formula & space group & system & method & remark & result \\
\hline
Si2CN4 & Aea2 & Ca on Si's site & HSE06 & the carriers may be the host's own; a charge may not be stable & highest stable charge state 4 e \\
GaN(0001), with three Cl for every four top Ga atoms & - & one impact of a neutral 50 eV Ar atom, incident along the normal, aimed at a point 0.1 Å from the highest atom, which is Cl, on a line that passes 0.13 Å from Cl 2.1 Å above the top and 0.40 Å from Ga at the top, slab at 0 K, depths below the host's highest atom, negative above it & r2SCAN molecular dynamics & one trajectory, not a mean & slab kinetic energy at 0.8 fs 0.00 eV; slab kinetic energy at 5 fs 0.00 eV; slab kinetic energy at 9.2 fs 0.01 eV; slab kinetic energy at 13.5 fs 0.37 eV; slab kinetic energy at 18.8 fs 10.99 eV; slab kinetic energy at 20.1 fs 17.86 eV \\
TaC & Fm-3m & free-standing 0.47 nm thick (110) film, 3 atomic layers, 300 K, current along [001] & r2SCAN & not checked against measurements; magnetic here, unlike the bulk, perhaps spuriously & ballistic conductance per unit width at E − E_F = -0.2 eV 3.71 G₀/nm; ballistic conductance per unit width at E − E_F = -0.1 eV 3.64 G₀/nm; ballistic conductance per unit width at E − E_F = +0.1 eV 3.49 G₀/nm; ballistic conductance per unit width at E − E_F = +0.2 eV 3.49 G₀/nm \\
corundum (Al2O3) & - & vacancy-Hf pair (v_Al–Hf_Al), charge -3, spin 1/2, about C1 symmetry, nucleus: O with 3 Al at 1.84 to 1.91 Å and 1 Hf at 2.11 Å, 2.11 Å from the atom with the most spin & r2SCAN on HSE06 geometries & in a test radical the isotropic part was over 25% off the all-electron value & ¹⁷O Fermi contact term -3.88 MHz; A_dip(¹⁷O) (A∥ = A_iso + 2A_dip) -5.76 MHz \\
reaction 3 HfSi(s) + Si3H8(g) → 3 HfSi2(s) + 4 H2(g) & - & - & optB88-vdW//rev-vdW-DF2 & not checked against measurements & ΔE_el for the reaction -0.68 eV; Gibbs reaction energy at 200 °C, all gases at 1 bar each -2.16 eV; Gibbs reaction energy at 300 °C, all gases at 1 bar each -2.43 eV; Gibbs reaction energy at 400 °C, all gases at 1 bar each -2.71 eV \\
adsorbate-free rutile GeO2(110) & - & etch step ClF3(g) → ClF2 (on 1 O) + F (on 1 Ge) (ClF3 breaking its Cl-F bond), 1.07 nm² supercell & RPBE//r2SCAN+rVV10 & not checked against measurements; sensitive to the slab's thickness & initial-state adsorption energy E_ad (negative for binding) 0.10 eV; reaction energy from separated reactants to product -0.91 eV \\
Mo(110) with 0.5 ML O in threefold hollows, (2×1) & - & band of the symmetric C-H stretch of CH3 bonded to N (one mode per cell) at the reacting site after the step SiMe3(NMe2) → SiMe3* + NMe2*, 1.1 nm² supercell & r2SCAN+rVV10 & such values missed their lab check in r2SCAN+rVV10; the product may have lower forms & wave number (harmonic) 2978 cm^-1; anharmonic wavenumber ν̃_anh (Morse approximation) 2839 cm^-1; ω_harm (D in place of H) 2135 cm^-1 \\
monoclinic O2Zr & - & Sr-N pair (Sr_Zr–N_O), charge +2, spin 1/2, on the O site with 3 Zr at a mean 2.09 Å, about C1 symmetry, nucleus: O with 1 N at 1.36 Å and 3 Zr at 2.26 to 2.42 Å, 1.36 Å from the atom with the most spin & HSE06 & - & p-orbital spin population in the atom's PAW sphere 0.084 electrons \\
fluorinated MgO(111) (13.1 nm⁻² bridging F) after adsorption of 8.7 nm⁻² HF & - & surface unit cell of 0.92 nm² & r2SCAN+rVV10 & a rebuilt layer, which a real surface needn't reach & ⟨Q_Bader⟩ for added F bound to 4 Mg, the highest of which is more than 0.6 Å above it -0.93 e; mean F–Mg bond distance for added F coordinated to 4 Mg and lying more than 0.6 Å below at least one of them 2.088 Å \\
4H-SiC(000-1):H (one H per top C atom) following adsorption of 24.4 O per square nanometre & - & surface unit cell of 0.98 nm² & HSE06//r2SCAN+rVV10 & a rebuilt layer, which a real surface needn't reach; on the hexagonally stacked one of this polytype's two terraces; r2SCAN+rVV10 missed its lab check on level shifts & ΔV_vac relative to the unmodified surface, referenced to the bulk-like potential in the slab interior 0.98 eV \\
the gas-phase ligand exchange Hf(N(CH3)2)3Cp + AlH3 → HfH(N(CH3)2)3 + AlH2Cp & - & - & ωB97X-D3(BJ) & - & ΔS_rxn at 298 K and 1 bar 39.9 J/(mol K); zero-point energy correction to the reaction enthalpy 1.2 kJ/mol \\
ferroelectric orthorhombic (Pca2_1) Hf0.5Zr0.5O2(111) sandwiched between short-circuited Rh(111) electrodes & - & 6 cation planes thick, ordered alloy, fcc Rh strained to fit the film, abrupt single-domain model, polarization counted from cubic fluorite, with 1/2 O removed and 1/2 N added for each outermost cation at its top interface, polarized toward the top interface & HSE06 band edges on the r2SCAN+rVV10 line-up & this method missed its lab check & electron barrier height for polarization directed away from the interface 2.41 eV; Schottky barrier for electrons Φ_Bn (P toward the contact) 2.14 eV; hole Schottky barrier height with polarization pointing away from the interface 3.34 eV; E_F − E_V at the interface that the polarisation points towards 3.61 eV \\
protolytic elimination of CH3CHCH2 from Ni(CH2CHCH2)2 + HBr to form Ni(CH2CHCH2)Br in the gas phase & - & - & ωB97X-D3(BJ) & - & ΔS_rxn at 298 K and 1 bar 59.5 J/(mol K); zero-point energy correction to the reaction enthalpy 10.2 kJ/mol \\
rock-salt CaO with 4 Ba for Ca in 16 formula units & - & one quasi-random cell, stress-free & r2SCAN+rVV10 & not checked against measurements & ΔE_mix vs. 0.75 CaO + 0.25 BaO, both rock salt 192.8 meV per formula unit \\
clean Ag(111) & - & ordered monolayer of the phosphonic acid C6H6F9O3P (R-PO(OH)2 → RPO3H* + ½ H2, R = 1H,1H,2H,2H-perfluorohexyl), areal density 2.78 nm⁻², 1-molecule supercell & BEEF-vdW on rev-vdW-DF2 geometries & this kind of calculation missed its lab check; such changes were mostly too negative & coating-induced work function change 1.24 eV \\
h-BN & P63/mmc, #194 & B-on-N antisite (B_N), at the measured lattice, charge +1, spin 1/2, about C1 symmetry, nucleus: B with 3 B at 1.69 to 1.83 Å and 1 N at 1.77 Å, part of the defect and with the most spin & r2SCAN on HSE06 geometries & the state is in doubt; in a test radical the isotropic part was over 25% off the all-electron value & isotropic component of the boron-11 hyperfine interaction 45.9 MHz; axial part b of the boron-11 hyperfine tensor (where A∥ = a + 2b) 34.0 MHz \\